r²SCAN+rVV10 gives B-Ca-Si-Al-O glass (cation ratio B:Ca:Si:Al = 53:20:18:9) (remark: a learned potential made the glass) a mean Born effective charge (BEC) on aluminum atoms of 2.77 e, a mean Born effective charge (BEC) on boron atoms of 2.19 e, a mean Born effective charge (BEC) on calcium atoms of 2.37 e, a mean Born effective charge (BEC) on oxygen atoms of -1.65 e and a mean Born effective charge (BEC) on silicon atoms of 3.21 e.
r²SCAN+rVV10 gives In-Zn-W-Ga-O glass (cation ratio In:Zn:W:Ga = 47:27:16:10) (remark: a learned potential made the glass) a mean Born effective charge (BEC) on gallium atoms of 3.02 e, a mean Born effective charge (BEC) on indium atoms of 3.35 e, a mean Born effective charge (BEC) on oxygen atoms of -2.12 e, a mean Born effective charge (BEC) on tungsten atoms of 5.73 e and a mean Born effective charge (BEC) on zinc atoms of 2.21 e.
r²SCAN+rVV10 predicts that Bi-doped TiO₂ glass (9 cation % Bi) (remark: a learned potential made the glass) has a mean Born effective charge (BEC) on bismuth atoms of 4.81 e, a mean Born effective charge (BEC) on oxygen atoms of -2.70 e and a mean Born effective charge (BEC) on titanium atoms of 5.35 e.
r²SCAN+rVV10 predicts that IGTO glass (In:Ga:Sn = 78:17:5) (remark: a learned potential made the glass) has a mean Born effective charge (BEC) on gallium atoms of 3.00 e, a mean Born effective charge (BEC) on indium atoms of 3.26 e, a mean Born effective charge (BEC) on oxygen atoms of -2.14 e and a mean Born effective charge (BEC) on tin atoms of 4.01 e.
r²SCAN+rVV10 predicts that amorphous Ge32Si26Ti22Ta20 oxide (remark: a learned potential made the glass) has a mean Born effective charge (BEC) on germanium atoms of 3.58 e, a mean Born effective charge (BEC) on oxygen atoms of -1.99 e, a mean Born effective charge (BEC) on silicon atoms of 3.66 e, a mean Born effective charge (BEC) on tantalum atoms of 5.53 e and a mean Born effective charge (BEC) on titanium atoms of 4.46 e.
r²SCAN+rVV10 gives amorphous Si88B6Ca6 oxynitride with 68% N (remark: a learned potential made the glass) a mean Born effective charge (BEC) on boron atoms of 1.91 e, a mean Born effective charge (BEC) on calcium atoms of 2.43 e, a mean Born effective charge (BEC) on nitrogen atoms of -2.28 e, a mean Born effective charge (BEC) on oxygen atoms of -1.94 e and a mean Born effective charge (BEC) on silicon atoms of 3.22 e.
r²SCAN+rVV10 predicts that B-Si-Ca-O glass (cation ratio B:Si:Ca = 56:23:21) (remark: a learned potential made the glass; the cells have voids) has a mean Born effective charge (BEC) on boron atoms of 2.21 e, a mean Born effective charge (BEC) on calcium atoms of 2.36 e, a mean Born effective charge (BEC) on oxygen atoms of -1.64 e and a mean Born effective charge (BEC) on silicon atoms of 3.21 e.
r²SCAN+rVV10 predicts that Al-doped Ta₂O₅ glass (23 cation % Al) (remark: a learned potential made the glass) has a mean Born effective charge (BEC) on aluminum atoms of 3.30 e, a mean Born effective charge (BEC) on oxygen atoms of -2.28 e and a mean Born effective charge (BEC) on tantalum atoms of 5.73 e.
r²SCAN+rVV10 gives Al-La-Si-O glass (cation ratio Al:La:Si = 54:31:15) (remark: a learned potential made the glass) a mean Born effective charge (BEC) on aluminum atoms of 2.69 e, a mean Born effective charge (BEC) on lanthanum atoms of 3.96 e, a mean Born effective charge (BEC) on oxygen atoms of -2.01 e and a mean Born effective charge (BEC) on silicon atoms of 3.15 e.
r²SCAN+rVV10 gives amorphous Si68Mg26B6 oxynitride with 45% N (remark: a learned potential made the glass) a mean Born effective charge (BEC) on boron atoms of 1.95 e, a mean Born effective charge (BEC) on magnesium atoms of 2.07 e, a mean Born effective charge (BEC) on nitrogen atoms of -2.17 e, a mean Born effective charge (BEC) on oxygen atoms of -1.84 e and a mean Born effective charge (BEC) on silicon atoms of 3.13 e.
r²SCAN+rVV10 gives amorphous Hf70Si30 oxide (remark: a learned potential made the glass) a mean Born effective charge (BEC) on hafnium atoms of 4.83 e, a mean Born effective charge (BEC) on oxygen atoms of -2.22 e and a mean Born effective charge (BEC) on silicon atoms of 3.54 e.
r²SCAN+rVV10 gives Si₂₄.₃B₁₆.₉O₂₈.₂N₃₀.₆ glass (remark: a learned potential made the glass; the cells have voids) a mean Born effective charge (BEC) on boron atoms of 2.07 e, a mean Born effective charge (BEC) on nitrogen atoms of -2.08 e, a mean Born effective charge (BEC) on oxygen atoms of -1.79 e and a mean Born effective charge (BEC) on silicon atoms of 3.27 e.
r²SCAN+rVV10 gives Al-Ta-O glass (cation ratio Al:Ta = 51:49) (remark: a learned potential made the glass) a mean Born effective charge (BEC) on aluminum atoms of 3.09 e, a mean Born effective charge (BEC) on oxygen atoms of -2.13 e and a mean Born effective charge (BEC) on tantalum atoms of 5.42 e.
r²SCAN+rVV10 predicts that Hf₃₅.₂Al₂La₂O₃₀.₅N₃₀.₅ glass (remark: a learned potential made the glass) has a mean Born effective charge (BEC) on aluminum atoms of 2.96 e, a mean Born effective charge (BEC) on hafnium atoms of 4.81 e, a mean Born effective charge (BEC) on lanthanum atoms of 4.39 e, a mean Born effective charge (BEC) on nitrogen atoms of -3.30 e and a mean Born effective charge (BEC) on oxygen atoms of -2.73 e.
r²SCAN+rVV10 predicts that arsenic-tellurium-selenium glass (40 at.% As, 34 at.% Te and 26 at.% Se) (remark: a learned potential made the glass) has a mean Born effective charge (BEC) on arsenic atoms of 1.26 e, a mean Born effective charge (BEC) on selenium atoms of -1.30 e and a mean Born effective charge (BEC) on tellurium atoms of -0.49 e.
r²SCAN+rVV10 predicts that B-La-Si-O glass (cation ratio B:La:Si = 56:37:7) (remark: a learned potential made the glass) has a mean Born effective charge (BEC) on boron atoms of 2.22 e, a mean Born effective charge (BEC) on lanthanum atoms of 4.01 e, a mean Born effective charge (BEC) on oxygen atoms of -1.92 e and a mean Born effective charge (BEC) on silicon atoms of 3.18 e.